Calculated properties

compound; space group; method; formation energy [eV/atom]
Na₂Pb₃S₄; C2/m, #12; optB86b-vdW; -0.74
GaKTe₂; I4̄2d, #122; DFT-r2SCAN; -0.81